{"compound": "reaction Rh(cod)(Cp)* → Rh(cod)* + (Cp)* on Rh(211) precovered with 1.1 (Cp) per nm²", "system": "1.78 nm² cell, cod: 1,5-cyclooctadiene", "method": "rev-vdW-DF2", "Rh–C distance in the transition state, breaking bond [angstrom]": 2.52, "ν_imag of the transition state (magnitude, slab frozen) [cm⁻¹]": 109, "net adsorbate charge at the transition state from Bader analysis [e]": -0.33, "change in forward activation energy on including zero-point energy [eV]": -0.05}